Computed values

Compound	Space group	Case	Theory	Result	measured
MgGeP2O8	C2/m	+1% uniaxial strain along [001]	HSE06+BSE	binding energy of the lowest Q = 0 exciton 0.838 eV; n(589 nm) with excitonic effects 1.780	-
NaRb2TlF6	#148	-	HSE06+BSE	binding energy of the lowest Q = 0 exciton 2.061 eV; optical gap (lowest bright exciton) 4.045 eV; n(589 nm) with excitonic effects 1.603	-
aluminum orthoniobate	#65	-1.5% strain applied along the [100] axis	HSE06+BSE	binding energy of the lowest Q = 0 exciton 0.573 eV	-
Hf3TiO8	C2/m	-	HSE06+BSE	binding energy of the lowest Q = 0 exciton 0.503 eV; n(589 nm) with excitonic effects 2.307	-
Ag2ScF5	#71	using the Ag2AlF5 cell parameters	HSE06+BSE	binding energy of the lowest Q = 0 exciton 1.265 eV	-
SrCaMo2O8	I-4	-	G0W0+BSE	binding energy of the lowest Q = 0 exciton 1.647 eV; optical gap (lowest bright exciton) 4.539 eV; n(589 nm) with excitonic effects 1.965	-
K2CO3	P63/mcm	-	HSE06+BSE	binding energy of the lowest Q = 0 exciton 2.558 eV; n(589 nm) with excitonic effects 1.626	K2CO3 (monoclinic): refractive index 1.531 (at 589 nm, single value listed)
β-Si3N4	P63/m	at 6 GPa	HSE06+BSE	binding energy of the lowest Q = 0 exciton 0.435 eV; n(589 nm) with excitonic effects 2.044	Si3N4 (β, P63/m) at ambient pressure: refractive index 2.02 (single crystal, at 589 nm, in the basal plane, immersion); Si3N4 (γ, spinel, Fd-3m) at ambient pressure: exciton binding energy 0.65 eV (approximate)
tristrontium tungstate	#12	-	HSE06+BSE	binding energy of the lowest Q = 0 exciton 1.160 eV; optical gap (lowest bright exciton) 4.012 eV; n(589 nm) with excitonic effects 2.144	-
caesium hexachloroantimonate	#148	(0001) in-plane biaxial strain of +2.4%	HSE06+BSE	binding energy of the lowest Q = 0 exciton 2.152 eV; optical gap (lowest bright exciton) 1.895 eV	-
sulfurous anhydride	#4	under 3 GPa pressure	HSE06+BSE	binding energy of the lowest Q = 0 exciton 2.691 eV; optical gap (lowest bright exciton) 1.906 eV	-
CaCdBr2	#166	-	G0W0+BSE	binding energy of the lowest Q = 0 exciton 0.636 eV; n(589 nm) with excitonic effects 2.162	-
Cd2MnI6	#162	-	HSE06+BSE	binding energy of the lowest Q = 0 exciton 0.590 eV; optical gap (lowest bright exciton) 3.079 eV; n(589 nm) with excitonic effects 2.399	-
AlSCl	#156	under uniaxial strain of +1.5% in the [1-100] direction, other dimensions fixed	HSE06+BSE	binding energy of the lowest Q = 0 exciton 0.427 eV; optical gap (lowest bright exciton) 4.548 eV; n(589 nm) with excitonic effects 2.075	-
MgZnTl2F6	Fm-3m	-	HSE06+BSE	binding energy of the lowest Q = 0 exciton 0.494 eV; n(589 nm) with excitonic effects 1.986	-
Y2VAsO8	#119	-	G0W0+BSE	binding energy of the lowest Q = 0 exciton 1.703 eV; optical gap (lowest bright exciton) 4.660 eV; n(589 nm) with excitonic effects 1.924	-
K4H2ClBr	#10	(001) in-plane biaxial strain of +3%	HSE06+BSE	binding energy of the lowest Q = 0 exciton 1.116 eV; optical gap (lowest bright exciton) 3.517 eV; n(589 nm) with excitonic effects 1.884	-
BCl	#137	under 1.5 GPa pressure	HSE06+BSE	binding energy of the lowest Q = 0 exciton 2.067 eV; optical gap (lowest bright exciton) 3.352 eV	-
Cs2BeO2	I4/mmm	-	HSE06+BSE	binding energy of the lowest Q = 0 exciton 0.792 eV; n(589 nm) with excitonic effects 1.818	-
hafnium(IV) silicate	#119	-	HSE06+BSE	binding energy of the lowest Q = 0 exciton 0.728 eV; n(589 nm) with excitonic effects 1.952	-
TeP2O6F2	#147	+1% (0001) biaxial strain, out-of-plane dimension fixed	HSE06+BSE	binding energy of the lowest Q = 0 exciton 0.873 eV; optical gap (lowest bright exciton) 4.191 eV; n(589 nm) with excitonic effects 1.905	-
RbCsSc2Se4	P-6m2	on the lattice of RbCsSc2S4	G0W0+BSE	binding energy of the lowest Q = 0 exciton 0.366 eV; optical gap (lowest bright exciton) 3.007 eV; n(589 nm) with excitonic effects 2.791	-
calcium carbodiimide	#12	-	HSE06+BSE	binding energy of the lowest Q = 0 exciton 1.150 eV; n(589 nm) with excitonic effects 1.942	-
xenotime-type scandium orthoarsenate	-	-	HSE06+BSE	binding energy of the lowest Q = 0 exciton 0.581 eV; n(589 nm) with excitonic effects 2.039	-